{"formula": "Ga2O3 in the amorphous state", "case": "reaction Ga-O + H2S → Ga-SH + H-O of one molecule with one Ga-O bond, at one 1.91 Å bond picked for a low transition state, with the attacked Ga bonded to 5 O, and the leaving O to 3 Ga at angles of 120° and 121° to the bond", "xc": "rev-vdW-DF2 on r2SCAN+rVV10 geometries", "remark": "not checked against measurements; a learned potential made the glass; the search is unsure in glasses with a metal", "ΔE(free molecule + empty glass → pre-reaction complex) [eV]": 0.14}
{"formula": "La2Si2O7 in the amorphous state", "case": "reaction Si-O + CH3OH → Si-OCH3 + H-O of one molecule with one Si-O bond, at one 1.66 Å bond picked as typical, with the attacked Si bonded to 4 O, and the leaving O to 2 Si at an angle of 118° to the bond", "xc": "r2SCAN+rVV10", "remark": "not checked against measurements; a learned potential made the glass; other bonds change too; the search is unsure in glasses with a metal", "ΔE(free molecule + empty glass → pre-reaction complex) [eV]": 1.25}
{"formula": "a-Si:H supercell of composition H12Si108 (hydrogen atomic fraction 10%)", "case": "reaction Si-Si + H2S → Si-SH + H-Si of one molecule with one Si-Si bond, at one 2.35 Å bond picked for a low transition state, with the attacked Si bonded to 4 Si, and the leaving Si to 4 Si at angles of 99°, 104° and 119° to the bond", "xc": "r2SCAN+rVV10", "remark": "not checked against measurements; a learned potential made the glass; some cells of the glass have a lower form", "ΔE(free molecule + empty glass → pre-reaction complex) [eV]": -0.33}
{"formula": "phosphosilicate glass (P/Si molar ratio 0.125, simulated as Si32P4O74)", "case": "reaction Si-O + H2S → Si-SH + H-O of one molecule with one Si-O bond, at one 1.63 Å bond picked for a low transition state, with the attacked Si bonded to 4 O, and the leaving O to 2 Si at an angle of 127° to the bond", "xc": "r2SCAN+rVV10", "remark": "not checked against measurements; the glass is a bond-switching model", "ΔE(free molecule + empty glass → pre-reaction complex) [eV]": -0.33}
{"formula": "hydrogen-free a-SiOC containing 9 at.% carbon (Si42C10O64 cell)", "case": "reaction Si-C + HBr → Si-Br + H-C of one molecule with one Si-C bond, at one 1.97 Å bond picked for a low product, with the attacked Si bonded to 3 O and 1 C, and the leaving C to 4 Si at angles of 100°, 110° and 111° to the bond", "xc": "r2SCAN+rVV10", "remark": "not checked against measurements; the glass is a bond-switching model", "ΔE(free molecule + empty glass → pre-reaction complex) [eV]": -0.44}
{"formula": "BPSG dielectric containing three boron and two phosphorus atoms per 14 silicon atoms (represented by Si28B6P4O75)", "case": "reaction B-O + H2S → B-SH + H-O of one molecule with one B-O bond, at one 1.37 Å bond picked for a low transition state, with the attacked B bonded to 3 O, and the leaving O to 1 B and 1 Si at an angle of 118° to the bond", "xc": "r2SCAN on r2SCAN+rVV10 geometries", "remark": "not checked against measurements; the glass is a bond-switching model", "ΔE(free molecule + empty glass → pre-reaction complex) [eV]": -0.19}
{"formula": "amorphous SiOCN with 11% H (modelled as Si40O40N18C10H14)", "case": "reaction Si-C + HBr → Si-Br + H-C of one molecule with one Si-C bond, at one 2.03 Å bond picked for a low transition state, with the attacked Si bonded to 1 O, 1 N and 2 C, and the leaving C to 4 Si at angles of 99°, 115° and 116° to the bond", "xc": "PBE0-D3(BJ) on r2SCAN+rVV10 geometries", "remark": "not checked against measurements; the glass is a bond-switching model", "ΔE(free molecule + empty glass → pre-reaction complex) [eV]": -0.61}
{"formula": "Hf2Si2O5N2 in the amorphous state", "case": "reaction Si-O + H2 → Si-H + H-O of one molecule with one Si-O bond, at one 1.61 Å bond picked for a low transition state, with the attacked Si bonded to 3 O and 1 N, and the leaving O to 1 Si and 1 Hf at an angle of 97° to the bond", "xc": "PBE0-D3(BJ) on r2SCAN+rVV10 geometries", "remark": "not checked against measurements; a learned potential made the glass; other bonds change too; the search is unsure in glasses with a metal", "ΔE(free molecule + empty glass → pre-reaction complex) [eV]": 0.41}
{"formula": "amorphous ZrSiO4", "case": "reaction Si-O + H2 → Si-H + H-O of one molecule with one Si-O bond, at one 1.65 Å bond picked as typical, with the attacked Si bonded to 4 O, and the leaving O to 1 Si and 2 Zr at angles of 98° and 139° to the bond", "xc": "r2SCAN+rVV10", "remark": "not checked against measurements; a learned potential made the glass; the search is unsure in glasses with a metal", "ΔE(free molecule + empty glass → pre-reaction complex) [eV]": 0.12}
{"formula": "amorphous Si4O5N2", "case": "reaction Si-N + HBr → Si-Br + H-N of one molecule with one Si-N bond, at one 1.73 Å bond picked as typical, with the attacked Si bonded to 2 O and 2 N, and the leaving N to 3 Si at angles of 123° and 125° to the bond", "xc": "r2SCAN+rVV10", "remark": "not checked against measurements; a learned potential made the glass", "ΔE(free molecule + empty glass → pre-reaction complex) [eV]": 0.86}
{"formula": "low-k organosilicate glass (SiCOH) with a 1:3 CH3:Si ratio (Si30C10O55H30 supercell)", "case": "reaction Si-CH3 + H2S → Si-SH + CH4 of one molecule with one Si-CH3 bond, at one 1.84 Å bond picked for a low transition state, with the attacked Si bonded to 3 O and 1 C, and the leaving C to 3 H and 1 Si at angles of 109°, 111° and 112° to the bond", "xc": "r2SCAN on r2SCAN+rVV10 geometries", "remark": "not checked against measurements; the glass is a bond-switching model", "ΔE(free molecule + empty glass → pre-reaction complex) [eV]": -0.21}
{"formula": "amorphous organosilicate dielectric (SiCOH) with a CH2 bridge fraction of 0.25 (model composition Si32C16O48H32)", "case": "reaction Si-C + HBr → Si-Br + H-C of one molecule with one Si-C bond, at one 1.84 Å bond picked as typical, with the attacked Si bonded to 3 O and 1 C, and the leaving C to 2 H and 2 Si at angles of 110°, 110° and 110° to the bond", "xc": "PBE0-D3(BJ) on r2SCAN+rVV10 geometries", "remark": "not checked against measurements; the glass is a bond-switching model", "ΔE(free molecule + empty glass → pre-reaction complex) [eV]": -0.55}
{"formula": "GeO2 in the amorphous state", "case": "reaction Ge-O + NH3 → Ge-NH2 + H-O of one molecule with one Ge-O bond, at one 1.75 Å bond picked for a low transition state, with the attacked Ge bonded to 4 O, and the leaving O to 2 Ge at an angle of 160° to the bond", "xc": "r2SCAN+rVV10", "remark": "not checked against measurements; a learned potential made the glass", "ΔE(free molecule + empty glass → pre-reaction complex) [eV]": -1.20}
{"formula": "Y2O3 in the amorphous state", "case": "reaction Y-O + NH3 → Y-NH2 + H-O of one molecule with one Y-O bond, at one 2.44 Å bond picked as typical, with the attacked Y bonded to 6 O, and the leaving O to 4 Y at angles of 100°, 106° and 142° to the bond", "xc": "r2SCAN on r2SCAN+rVV10 geometries", "remark": "not checked against measurements; a learned potential made the glass; other bonds change too; the search is unsure in glasses with a metal; counted from a lower form of the glass", "ΔE(free molecule + empty glass → pre-reaction complex) [eV]": 0.28}
{"formula": "a-SiO2 (normal density, bond-switching model)", "case": "reaction Si-O + HCl → Si-Cl + H-O of one molecule with one Si-O bond, at one 1.62 Å bond picked for a low transition state, with the attacked Si bonded to 4 O, and the leaving O to 2 Si at an angle of 122° to the bond", "xc": "r2SCAN on r2SCAN+rVV10 geometries", "remark": "not checked against measurements; the glass is a bond-switching model", "ΔE(free molecule + empty glass → pre-reaction complex) [eV]": 0.17}
{"formula": "Si-rich a-SiN:H with 13 at.% H (Si52N56H16 model)", "case": "reaction Si-Si + HCl → Si-Cl + H-Si of one molecule with one Si-Si bond, at one 2.28 Å bond picked as typical, with the attacked Si bonded to 2 N and 2 Si, and the leaving Si to 2 N and 2 Si at angles of 86°, 102° and 119° to the bond", "xc": "PBE0-D3(BJ) on r2SCAN+rVV10 geometries", "remark": "not checked against measurements; the glass is a bond-switching model", "ΔE(free molecule + empty glass → pre-reaction complex) [eV]": 0.18}